First-principles data

formula  space group  method  formation energy [eV per atom]
tetragonal LiCuBi$_2$O$_2$S$_2$  #115  r²SCAN+D3(BJ)  -1.1